| Crystal | Space group | Case | Functional | Remark | Result |
|---|---|---|---|---|---|
| Ag₂CuSiTe₄ | I-42m, #121 | - | DFT-LDA | - | density of states within about 0.2 eV of the Fermi level 0.506 states/eV per atom |
| ZrRhPdAu | Pmmm, #47 | uniaxial strain ∥ [010]: -0.8% | GGA-PBEsol | - | density of states within about 0.2 eV of the Fermi level 0.179 states/eV per atom; mean Fermi velocity 3.780 10⁵ m/s; energy relative to the unstrained cell 0.587 meV/atom; uniaxial stress, positive in tension -1.515 GPa |
| RuIr2Si2 | P-3m1 | - | WC | - | density of states within about 0.2 eV of the Fermi level 0.549 states/eV per atom |
| HfB | Cmcm, #63 | same cell size and shape as NbB | WC | - | density of states within about 0.2 eV of the Fermi level 0.587 states/eV per atom; mean Fermi velocity 4.167 10⁵ m/s |
| MgYAuGa | F-43m, #216 | uniaxial strain ∥ [110]: -1% | HSE | doubtful | density of states within about 0.2 eV of the Fermi level 0.303 states/eV per atom; mean Fermi velocity 8.891 10⁵ m/s |
| Zr₃FeRh₂ | P4/mmm, #123 | - | optB88-vdW | - | density of states within about 0.2 eV of the Fermi level 0.896 states/eV per atom; spin polarisation near the Fermi level 9.83 %; largest spin moment on one atom 0.963 μB |
| Zr₃Al | Pmmn, #59 | same cell size and shape as Zr₃Sn | r²SCAN+D3(BJ) | doubtful: the average over energy may be far from the value at the Fermi level itself, and can even change the other way | density of states within about 0.2 eV of the Fermi level 0.852 states/eV per atom |
| Ba₂Zn₂SiGa | P-6m2, #187 | - | GGA-PBEsol | - | density of states within about 0.2 eV of the Fermi level 0.570 states/eV per atom; shear modulus (Hill average) 22.06 GPa; Young's modulus (Hill average) 56.52 GPa; elastic constant C11 77.12 GPa; elastic constant C12 36.09 GPa; elastic constant C13 24.08 GPa |
| SrAgIn | Imm2, #44 | -2.25% equibiaxial strain in (001) | HSE12s | - | density of states within about 0.2 eV of the Fermi level 0.517 states/eV per atom; energy relative to the unstrained cell 6.193 meV/atom; mean in-plane stress, positive in tension -1.394 GPa |
| TiCrRu₅Ir | Amm2, #38 | - | GGA-PBEsol | - | density of states within about 0.2 eV of the Fermi level 1.024 states/eV per atom |
| SrSi₂ | P-3m1, #164 | - | PBEsol+D3(BJ) | - | density of states within about 0.2 eV of the Fermi level 0.211 states/eV per atom; mean Fermi velocity 6.280 10⁵ m/s |
| β1-Ni₃Si | - | - | HSE03 | - | density of states within about 0.2 eV of the Fermi level 0.391 states/eV per atom; mean Fermi velocity 1.903 10⁵ m/s |
| PdGa2 | I4/mcm | - | DFT-LDA | - | density of states within about 0.2 eV of the Fermi level 0.379 states/eV per atom |
| Ge₃S₄Te₂ | P3m1, #156 | - | rVV10 | - | density of states within about 0.2 eV of the Fermi level 0.468 states/eV per atom |
| Ru₅Al | P-62m, #189 | - | r²SCAN+SOC | - | density of states within about 0.2 eV of the Fermi level 1.213 states/eV per atom |
| 4H-Ag | P6₃/mmc, #194 | -1% equibiaxial strain in (0001) | optB88-vdW | - | density of states within about 0.2 eV of the Fermi level 0.272 states/eV per atom; mean Fermi velocity 14.00 10⁵ m/s; mean in-plane stress, positive in tension -2.131 GPa |
| AlNiCu₂ | Pmm2, #25 | - | optPBE-vdW | - | density of states within about 0.2 eV of the Fermi level 0.400 states/eV per atom; mean Fermi velocity 6.137 10⁵ m/s |
| Zr₃O | R-3c, #167 | - | HSE | - | density of states within about 0.2 eV of the Fermi level 0.256 states/eV per atom |
| HfMnAuRh | F-43m, #216 | - | DFT-LDA | - | density of states within about 0.2 eV of the Fermi level 0.811 states/eV per atom; mean Fermi velocity 4.682 10⁵ m/s; spin polarisation near the Fermi level -24.90 %; largest spin moment on one atom 3.531 μB |
| Pb₂CuZnO₄ | P4/mmm, #123 | - | PBEsol+U | - | density of states within about 0.2 eV of the Fermi level 0.103 states/eV per atom |
| Si₂C | I-4m2, #119 | - | r²SCAN | - | density of states within about 0.2 eV of the Fermi level 0.113 states/eV per atom |
| NiAlGe | F-43m, #216 | uniaxial [110] strain of +2.4%, laterally clamped | WC | - | density of states within about 0.2 eV of the Fermi level 0.351 states/eV per atom; mean Fermi velocity 8.641 10⁵ m/s |
| Ge₂In₂Te₅ | P-3m1, #164 | - | LAK | - | density of states within about 0.2 eV of the Fermi level 0.215 states/eV per atom |
| CdCu6Si | P-6m2 | - | TM | - | density of states within about 0.2 eV of the Fermi level 0.315 states/eV per atom |